Relaxed structures from a DFT study of the reaction CHCCHCC* → CHCC* + CHC* on Al/Co-terminated CoAl(110) precovered with 6.6 O per nm²

They can include metastable forms and reference structures, such as a clean host or a free molecule. Learned potentials proposed many of the starting structures, and made any amorphous part.

A slab (Al32Co32O6), relaxed in rev-vdW-DF2 with the first 32 atoms held:
70
Lattice="9.8332 0 0 -3.2777 9.2708 0 0 0 22.5" pbc="T T F"
Al 0 0 6
Co 2.458 0 6
Al 4.917 0 6
Co 7.375 0 6
Co -0.819 2.318 6
Al 1.639 2.318 6
Co 4.097 2.318 6
Al 6.555 2.318 6
Al -1.639 4.635 6
Co 0.819 4.635 6
Al 3.278 4.635 6
Co 5.736 4.635 6
Co -2.458 6.953 6
Al 0 6.953 6
Co 2.458 6.953 6
Al 4.917 6.953 6
Co 0.819 1.159 8.007
Al 3.278 1.159 8.007
Co 5.736 1.159 8.007
Al 8.194 1.159 8.007
Al 0 3.477 8.007
Co 2.458 3.477 8.007
Al 4.917 3.477 8.007
Co 7.375 3.477 8.007
Co -0.819 5.794 8.007
Al 1.639 5.794 8.007
Co 4.097 5.794 8.007
Al 6.555 5.794 8.007
Al -1.639 8.112 8.007
Co 0.819 8.112 8.007
Al 3.278 8.112 8.007
Co 5.736 8.112 8.007
Al 4.904 0.01 9.935
Al 1.61 2.338 10.01
Al 6.533 2.304 9.992
Co 8.995 2.318 10.029
Al 3.284 4.644 9.976
Al 8.192 4.637 10.017
Co 0.813 4.653 10.029
Al 4.939 6.937 9.992
Al 0.005 6.978 9.992
Co 2.471 6.953 9.992
Co 4.102 9.258 9.992
Al 6.549 9.261 9.976
Co 2.444 0.024 10.061
Co 4.07 2.324 10.061
Co 5.746 4.616 10.051
Co -2.437 6.95 10.051
Co 5.736 1.016 11.833
Co 0.953 8.16 11.832
Co 0.779 1.127 11.858
Co 7.348 3.427 11.864
Co 2.474 3.527 11.858
Co -0.783 5.836 11.864
Co 4.043 5.833 11.872
Co 5.682 8.148 11.872
Al 8.147 1.116 12.17
Al 1.662 5.855 12.169
Al 3.32 8.082 12.184
Al 4.934 3.379 12.291
Al 0.006 3.471 12.281
Al 6.523 5.816 12.303
Al -1.539 8.129 12.293
Al 3.342 1.114 12.519
O 1.871 0.377 13.233
O 8.608 2.523 13.177
O 3.548 2.745 13.233
O 6.104 4.339 13.205
O 0.491 4.949 13.176
O -2.06 6.707 13.204
